Simulation summary

- NaBC (space group P63/mmc), Ge dopant on a B site (Ge_B), 1 in 18: r²SCAN lattice constant a 2.839 Å, c 8.394 Å, average distance from the dopant site to its 3 nearest neighbors 1.852 Å, per-atom volume change ΔV/V0 3.321 %
- intermetallic TaFe (space group Pm-3m): TM density of states N(E) averaged over approximately EF ± 0.4 eV 0.762 states/eV per atom, spin polarization near EF 62.18 %, highest spin magnetic moment among all atomic sites 1.219 μB
- NbSn3S8 (niobium tin sulfide), neutral Nb antisite on the Sn site (Nb_Sn) (site 1 of 2) in a sheet, 36-atom cell, from the pure elements: r²SCAN defect formation energy -2.12 eV
- intermetallic YHfCu4 (space group P4/mmm): SevenNet-l3i5 (machine-learned potential) E_f -0.17 eV per atom